Calculated properties

CoNiSi<sub>2</sub> (Pmn2<sub>1</sub>) by DFT (PBEsol) => formation energy -0.62 eV per atom
TaNbAsSb (Imm2) by DFT (PBE) => formation energy -0.32 eV per atom
TaNbC<sub>2</sub> (P-6) by DFT (PBE) (remark: doubtful: it includes the strain energy of another functional's geometry) => formation energy -0.12 eV per atom
BeHg<sub>3</sub>Zn<sub>2</sub>Te<sub>6</sub> (Cm) by DFT (PBEsol) => formation energy -0.23 eV per atom
Ni<sub>2</sub>BiSb (P-6m2) by SevenNet-0 (machine-learned potential) => formation energy -0.15 eV per atom
Sn<sub>2</sub>GeSi (R3m) by revPBE => formation energy 0.10 eV per atom
GaAlAsSb (P3m1) by DFT (LDA) => formation energy -0.24 eV per atom
RbSnF<sub>3</sub> (Pm-3m) by SevenNet-l3i5 (machine-learned potential) => formation energy -2.49 eV per atom
Sn<sub>2</sub>Pb<sub>3</sub>Se<sub>4</sub>Te (I4mm) by DFT (r2SCAN) (remark: doubtful: it includes the strain energy of another functional's geometry) => formation energy -0.49 eV per atom
TbPrNi<sub>2</sub>Zn (C2/m) by DFT (PBE) => formation energy -0.39 eV per atom
KLiNb<sub>2</sub>S<sub>6</sub> (R32) by vdW-DF-C09 (remark: doubtful: it includes the strain energy of another functional's geometry) => formation energy -1.17 eV per atom
Hf<sub>2</sub>Pt<sub>2</sub>S<sub>7</sub>Se (Cm) by DFT (r2SCAN) => formation energy -1.03 eV per atom